DFT results

With rev-vdW-DF2, we obtain for a bilayer of α-In2Se3 (fourfold side down) on α-In2Se3 (fourfold side up) in AcBbA AcCbA stacking (sites labeled bottom to top, uppercase for anions and lowercase for cations) (remark: not checked against measurements; sensitive to the choice of valence shells) an energy relative to AcBbA BaAcB stacking of 88.02 meV per unit cell and a distance from the top atomic plane of the lower layer to the bottom atomic plane of the upper layer of 3.823 angstrom.
With LAK on r²SCAN geometries, we obtain for an O atom (bonded to 3 Ga; 3.92 Å from the defect) at interstitial H (charge +1; as a hydroxyl; nearest metals Ga at 2.3 Å, Zn at 2.5 Å, Zn at 2.9 Å, In at 3.0 Å and In at 3.1 Å) in amorphous In-Ga-Zn oxide (In:Ga:Zn = 2:2:1) (remark: such values missed their lab check; a learned potential made the glass) an electric quadrupole coupling constant C_Q of the O-17 nucleus of 4.61 MHz.
Calculations on a surface Al atom (bonded to 6 Ru and 4 Al, and to Al of the adsorbate; 0.1 Å below the adsorbate-free surface's top heavy atom) beside intact adsorbed AlMe3 on bare RuAl(110) (coverage 1.00 per nm²) with PBEsol ΔSCF on r²SCAN+rVV10 geometries (remark: its lab check passed, but had no case like this; its calibration, in a metal, may not carry over) yield a BE(Al 2p3/2) relative to the Fermi edge with single-line experimental calibration of 71.82 eV.
Calculations on Si–Si bond cleavage in the SiGe cluster model SiH₂(OH)-Si(GeH₃)₃ by OH⁻ in aqueous solution (associative pathway, 3 additional explicit waters, etchant concentration 1 mol/L) with ωB97M-V/SMD//B3LYP-D4 (remark: this method missed its lab check) yield a ΔG‡ at 25 °C (maximum rise in G from the reactants or any prior minimum) of 50.7 kJ/mol, a common logarithm of the transition-state theory (TST) rate per bond per second in 1 molar etchant at 25 °C of 3.9 and a log10 of the bimolecular Eyring rate constant per bond (L mol⁻¹ s⁻¹, 25 °C, dilute limit) of 5.8.
Calculations on the (111) intrinsic stacking fault in a zinc-blende Cd₀.₅Hg₀.₅Te random alloy (segregation not included) with PBEsol on r²SCAN geometries (remark: the same calculation in r2SCAN missed its lab check) yield a stacking-fault energy γ_SF of 19.5 mJ/m².
With a collision-limit estimate on CCSD(T)//PBE0-D3(BJ), we obtain for the gas-phase reaction Sb(vinyl)3 → Sb(vinyl)2 + vinyl (remark: not checked against measurements) an upper-limit estimate of log10(k_∞ / s⁻¹) at T = 200 °C of -10.8, an upper-limit estimate of log10(k_∞ / s⁻¹) at T = 300 °C of -5.6 and an upper-limit estimate of log10(k_∞ / s⁻¹) at T = 400 °C of -2.0.
Calculations on S on the Si site at the Si-terminated NiSi₂(111)/Si-terminated 3C-SiC(111) coincidence interface (solute occupying an Si site 2.5 Å from the interface plane, one per 1.13 nm², surface cells matched 9:13, rotated by 13.9°, SiC strained 2.9% and 2.9%) with DFT-r2SCAN (remark: not checked against measurements; an idealized interface, with no sites tried inside the SiC) yield an energy change on moving the solute from a substitutional site in bulk NiSi₂ to the segregation site of -0.02 eV.
With PBEsol + Kubo-Greenwood, we obtain for randomly distributed Si_Hf substitutional defects in HfSi (hafnium monosilicide) (space group Pnma) (6.2 defects per 100 lattice sites, i.e. 12% of the Hf sublattice, static lattice, directionally averaged) (remark: not checked against measurements; spin-orbit coupling, which is left out, would probably raise it; many defects may have changed form on relaxing; not fully relaxed) a residual electrical resistivity of 154 micro-ohm cm and a specific residual resistivity of the defects ρ_0/c of 25 μΩ cm per % of sites.
Calculations on the gas-phase dissociation dmp⁺ (rearranged) → (CH3)2NCH2CH2CH + H⁺ (parent molecule: 3-dimethylaminopropyl radical) with ωB97M-V//ωB97X-D3(BJ) (remark: not checked against measurements; a ground state's spin is unsure) yield a D(0 K) of 13.14 eV.
Calculations on wurtzite-structure GaN with 12.5% anion-site occupancy by oxygen and 4.17% charge-compensating metal-site vacancies (no external stress, supercell composition Ga₄₆N₄₂O₆) with DFT (LDA) (remark: not checked against measurements) yield an a of 3.152 angstrom and a c of 5.132 angstrom.
Calculations on gaseous [AlI3]2 (name: aluminium triiodide dimer) with ωB97X-D3(BJ) yield a Hirshfeld charge on each Al atom of 0.24 e, a lowest Hirshfeld (stockholder) charge at any one iodine centre of -0.15 e and a most positive iodine Hirshfeld atomic charge of 0.05 e.
With binary-encounter-Bethe (BEB) theory on Hartree-Fock orbitals with an ωB97M-V threshold, we obtain for gaseous Nb(OMe) (name: methoxoniobium) (remark: not checked against measurements; Hartree-Fock's electronic state may differ from DFT's) a total ionisation cross section σ_ion for 50 eV electrons of 10.1 Å², a total ionisation cross section σ_ion for 70 eV electrons of 10.4 Å², a total ionisation cross section σ_ion for 100 eV electrons of 9.96 Å², a total ionisation cross section σ_ion for 200 eV electrons of 7.87 Å², a total ionisation cross section σ_ion for 500 eV electrons of 4.64 Å² and a total ionisation cross section σ_ion for 1000 eV electrons of 2.82 Å².
Calculations on Be-doped anatase TiO₂ with 1 Be substituting for Ti and 1 oxygen vacancy per 16 formula units (most stable of the configurations tested, unstressed, P1 space group, axes in the ideal anatase setting with a ≤ b) with r²SCAN+rVV10 (remark: this method missed its lab check; the cell is polar, so this may be a frozen ferroelectric's response) yield a soft TO mode frequency for E ∥ a of 232 cm⁻¹, a soft-mode frequency ω_s in the b direction of 262 cm⁻¹, a wavenumber of the soft transverse optical phonon polarised along c of 319 cm⁻¹, a soft-mode share of the a-axis lattice permittivity of 0.21, a proportion of the ionic dielectric response along b arising from the soft phonon of 0.23 and a Δε_soft/ε_ion along c of 0.11.
With DFT-r2SCAN, we obtain for the hcp Ru(0001) / Ti-terminated C49 TiSi2(010) junction (from bottom to top, interface supercell of 12:6 surface cells, strain no more than 1.8%, close-packed rows 14° off those of the crystal before) (remark: an idealized interface) a σ_Bader(Ru, bottom) of -3.7 e/nm² and a net areal Bader charge of the upper TiSi₂ layer of 3.7 e/nm².
With CCSD(T)//PBE0-D3(BJ), we obtain for the gas-phase reaction SnCl3(OEt) → SnCl3(OH) + C2H4 (remark: not checked against measurements) an enthalpy change of the reaction at 298 K of 55.8 kJ/mol.
With rev-vdW-DF2, we obtain for the surface step MoO₂Cl₂* + Si* → MoO₂Cl* + SiCl* on an Mo(110) slab carrying 16.9 preadsorbed Si atoms per nm² (lateral cell area: 1.12 nm²) (remark: this method puts whole depositions too far uphill; the surface itself rearranges; the layer rearranges into a higher form than its reference, and a lower one may exist; a ligand has nearly left the adsorbed molecule) a reaction energy with each species adsorbed separately of -0.98 eV.